First-principles data

MoNi4 in I4/m, +2% biaxial strain in the (110) plane, other dimensions held | PET-OMAD-S (machine-learned potential) | total energy per atom referenced to zero strain: 14.08 meV per atom | direction-averaged in-plane stress σip (positive for tension): 9.514 GPa
Ba₂BiI in R3̄m | GW (G0W0 from r²SCAN) | computed Eg (direct): 1.973 eV